{"formula": "a free-standing (101) film of 8 cation layers cut from polar orthorhombic (Pca21) ZrO2", "case": "polar axis c, at +1.5% biaxial strain, bare", "xc": "r2SCAN+rVV10", "remark": "not checked against measurements; includes the effect of the field from its faces' net charge; it may have no barrier to the lower form; only metastable", "excess stress per face along the cell's 5.14 Å edge (positive if tensile) [N/m]": -3.61, "excess stress per face perpendicular to the cell's 5.14 Å edge (positive if tensile) [N/m]": 1.52, "magnitude of the shear excess stress per face along the cell's 5.14 Å edge [N/m]": 0.52}